LDA gives intermetallic Ti2NiCu [#11] a mean distance d_avg of the 4 nearest atoms from the Ni site of 2.470 Å. PBEsol gives NiZnO2 (nickel zinc oxide) [#8] a mean distance d_avg of the 4 nearest atoms from the Ni site of 1.934 Å.